First-principles data

Ge-Te-Se glass (27 at.% Te and 26 at.% Se, balance Ge) was studied in r2SCAN+rVV10 (remark: a learned potential made the glass; this method failed its lab check; its conductivities tend to be low), where its Allen-Feldman thermal conductivity at 600 K equals 0.174 W/(m·K).

Within r2SCAN+rVV10, lanthanum niobium hafnium bismuth oxide glass (La0.5Nb0.19Hf0.17Bi0.14O1.775) (remark: a learned potential made the glass; this method failed its lab check; its conductivities tend to be low) is found to have an Allen-Feldman thermal conductivity at 600 K of 0.782 W/(m·K).

Within r2SCAN+rVV10, SiBC3.556 glass (mass density 2.051 g cm⁻³) (remark: a learned potential made the glass; this method failed its lab check; its conductivities tend to be low) is found to have an Allen-Feldman thermal conductivity at 100 K of 0.401 W/(m·K), an Allen-Feldman thermal conductivity at 150 K of 0.645 W/(m·K), an Allen-Feldman thermal conductivity at 200 K of 0.841 W/(m·K), an Allen-Feldman thermal conductivity at 250 K of 0.993 W/(m·K), an Allen-Feldman thermal conductivity at 400 K of 1.27 W/(m·K) and an Allen-Feldman thermal conductivity at 500 K of 1.36 W/(m·K).

Within r2SCAN+rVV10, Ge-Se-As-Te glass (24 at.% Se, 17 at.% As and 9 at.% Te, balance Ge) (remark: a learned potential made the glass; this method failed its lab check; its conductivities tend to be low) is found to have an Allen-Feldman thermal conductivity at 100 K of 0.181 W/(m·K), an Allen-Feldman thermal conductivity at 150 K of 0.194 W/(m·K), an Allen-Feldman thermal conductivity at 200 K of 0.200 W/(m·K), an Allen-Feldman thermal conductivity at 250 K of 0.203 W/(m·K), an Allen-Feldman thermal conductivity at 400 K of 0.206 W/(m·K) and an Allen-Feldman thermal conductivity at 500 K of 0.207 W/(m·K).

amorphous Sn63Ga32Zn5 oxide was studied in r2SCAN+rVV10 (remark: a learned potential made the glass; this method failed its lab check; its conductivities tend to be low), where its Allen-Feldman thermal conductivity at 100 K equals 0.448 W/(m·K), its Allen-Feldman thermal conductivity at 150 K equals 0.606 W/(m·K), its Allen-Feldman thermal conductivity at 200 K equals 0.716 W/(m·K), its Allen-Feldman thermal conductivity at 250 K equals 0.793 W/(m·K), its Allen-Feldman thermal conductivity at 400 K equals 0.915 W/(m·K) and its Allen-Feldman thermal conductivity at 500 K equals 0.952 W/(m·K).

Within r2SCAN+rVV10, As-Ge-Se glass (31 at.% Ge and 31 at.% Se, balance As) (remark: a learned potential made the glass; this method failed its lab check; its conductivities tend to be low) is found to have an Allen-Feldman thermal conductivity at 100 K of 0.166 W/(m·K), an Allen-Feldman thermal conductivity at 150 K of 0.178 W/(m·K), an Allen-Feldman thermal conductivity at 200 K of 0.184 W/(m·K), an Allen-Feldman thermal conductivity at 250 K of 0.186 W/(m·K), an Allen-Feldman thermal conductivity at 400 K of 0.189 W/(m·K) and an Allen-Feldman thermal conductivity at 500 K of 0.190 W/(m·K).

Within r2SCAN+rVV10, Si0.437N0.563:H glass (5 at.% H, mass density 2.8 g cm⁻³) (remark: a learned potential made the glass; this method failed its lab check; its conductivities tend to be low) is found to have an Allen-Feldman thermal conductivity at 600 K of 1.73 W/(m·K).

Within r2SCAN+rVV10, tin gallium aluminum oxide glass (Sn0.58Ga0.22Al0.2O1.79) (remark: a learned potential made the glass; this method failed its lab check; its conductivities tend to be low) is found to have an Allen-Feldman thermal conductivity at 100 K of 0.426 W/(m·K), an Allen-Feldman thermal conductivity at 150 K of 0.588 W/(m·K), an Allen-Feldman thermal conductivity at 200 K of 0.704 W/(m·K), an Allen-Feldman thermal conductivity at 250 K of 0.788 W/(m·K), an Allen-Feldman thermal conductivity at 400 K of 0.923 W/(m·K) and an Allen-Feldman thermal conductivity at 500 K of 0.965 W/(m·K).